First-principles data

Within AM05, Pt2GeSi (No. 31) is found to have a density of states within about 0.4 eV of the Fermi level of 0.255 states/eV per atom. Within r²SCAN, Na2AgAs (Cmcm) is found to have a density of 4.179 g/cm³, a mean distance to the nearest neighbour of 2.781 Å, a lattice constant a of 8.773 Å, a lattice constant b of 7.389 Å, a lattice constant c of 5.609 Å and a mean distance from the As site to its 2 nearest neighbours of 2.539 Å. Within r²SCAN+D3(BJ)-ATM, Rb2TlSbO4 (No. 44) is found to have a hole mass (harmonic mean over directions) of 1.231 m_e. Sr2LaTaO6 (No. 12) was studied in SevenNet-0 (machine-learned potential), where its shear modulus (Hill average) equals 47.72 GPa, its Young's modulus (Hill average) equals 126.4 GPa, its highest zone-centre vibration of the computed cell equals 738.8 cm⁻¹, its Poisson's ratio (Hill average) equals 0.325, its longitudinal speed of sound in a polycrystal equals 5.392 km/s and its transverse speed of sound in a polycrystal equals 2.746 km/s. Within r²SCAN, Sr2B2S5 (No. 1) is found to have a static permittivity of 7.3. PbCd5S6 (No. 146) was studied in GGA-PBEsol, where its lattice constant a equals 7.341 Å, its lattice constant c equals 20.07 Å, its density equals 5.114 g/cm³, its mean distance to the nearest neighbour equals 2.533 Å and its mean distance from S to its 4 nearest neighbours equals 2.576 Å. Within rVV10, Ag2SnBr6 (No. 148) (at 4 GPa) is found to have a volume of 25.6 Å³ per atom. Ga2B2AsPSb2 (C2) was studied in B3PW91, where its calculated band gap equals 1.27 eV. Rb4IrO4 (No. 12) was studied in HSE, where its energy of formation equals -1.17 eV per atom. Within GGA-PBEsol, K2Li4LaAcAs4 (C2/m) (-0.5% biaxial strain in the (001) plane) is found to have an energy relative to the unstrained cell of 0.274 meV/atom and a mean in-plane stress, positive in tension of -0.355 GPa. Within SevenNet-l3i5 (machine-learned potential), MgCoMn3O8 (No. 186) (remark: not the ground state) is found to have a volume of 10.7 Å³ per atom. cubic perovskite CsHgF3 (-2.4% biaxial strain in the (111) plane) was studied in PBEsol+D3(BJ), where its mean electron mass equals 0.33 electron masses. Mg2Zn3Al (No. 166) (+1.6% biaxial strain in the (0001) plane) was studied in GGA-PBEsol, where its volume equals 16.9 Å³ per atom. Within LDA, Cs3LaSc2S6 (No. 8) (remark: doubtful) is found to have a mean electron mass of 0.62 electron masses. Within HSE06+BSE, post-perovskite MgSiO3 is found to have a binding energy of the lowest direct exciton of 0.488 eV, an energy of the lowest bright exciton of 6.531 eV and a refractive index at 589 nm with excitons of 1.809. In the lab, MgSiO3 (enstatite) shows a refractive index of 1.66 (at 589 nm, single listed value). Within M11, BaCaTe2 (P4/mmm) (on the lattice of SrCaTe2) is found to have a calculated smallest direct gap of 6.420 eV. Within PET-OMat-S (machine-learned potential), Ga5N2PAs2 (No. 8) is found to have an energy of formation of -0.21 eV per atom. InGaSSe (No. 186) was studied in HSE06+D3 (remark: without LO-TO splitting), where its top optical phonon equals 317 cm⁻¹. Within GGA-PBEsol, RbKLi2Te2 (No. 99) is found to have a calculated band gap of 2.35 eV. Within PET-MAD-S 1.6 (machine-learned potential), LaYO3 (No. 74) is found to have a volume of 15.5 Å³ per atom. Within r²SCAN, Cu2Ag3 (No. 71) is found to have a density of 9.972 g/cm³, a mean distance to the nearest neighbour of 2.704 Å, a lattice constant a of 2.843 Å, a lattice constant b of 3.658 Å, a lattice constant c of 14.43 Å and a mean distance from the Cu site to its 12 nearest neighbours of 2.761 Å. Mg5SSe4 (No. 139) was studied in BEEF-vdW (remark: doubtful), where its mean electron mass equals 0.30 electron masses. Within HSE, Zn4SeS2Te (No. 8) (+2.4% uniaxial strain along [100]) is found to have a volume of 23.1 Å³ per atom. Ti2S4Br3Cl (P1) (on the lattice of Hf2S4Br3Cl) was studied in rVV10 (remark: without LO-TO splitting), where its top optical phonon equals 547 cm⁻¹. B3As2Sb (No. 44) was studied in HSE, where its calculated band gap equals 1.46 eV. Cd2Zn4S3Se3 (No. 156) (+1% biaxial strain in the (10-10) plane, other dimensions held) was studied in r²SCAN, where its energy relative to the unstrained cell equals 2.135 meV/atom and its mean in-plane stress, positive in tension equals 1.452 GPa. Within r²SCAN, SnSi5 (No. 119) (remark: without LO-TO splitting) is found to have a top optical phonon of 483 cm⁻¹. Within SevenNet-l3i5 (machine-learned potential), PtAu5 (No. 65) (-2.4% biaxial strain in the (100) plane) (remark: without LO-TO splitting) is found to have a top optical phonon of 133 cm⁻¹. Hf4PdHg (No. 123) was studied in GGA-PBEsol, where its bulk modulus equals 135 GPa. RbLiZnF6 (No. 149) (+0.75% uniaxial strain along [0001]) was studied in LDA (remark: without LO-TO splitting), where its top optical phonon equals 507 cm⁻¹. Within GFN1-xTB (tight binding), In2Al5P7 (No. 160) is found to have a volume of 22.9 Å³ per atom. HfZr3Zn2 (No. 99) was studied in r²SCAN+rVV10, where its calculated band gap equals 0.00 eV.